Calculated properties

| formula | symmetry | theory | remark | ΔE_mix vs. Cm AgHg₂InS₄ and Cm AgHg₂InSe₄ [meV atom⁻¹] |
|---|---|---|---|---|
| AgHg₂InSe₃S | Cm, monoclinic | DFT-HSE06 | doubtful: it includes the strain energy of another functional's geometry | 10.61 |
| AgHg2InSe2S2 | Cm | TPSS | doubtful: it includes the strain energy of another functional's geometry | 8.876 |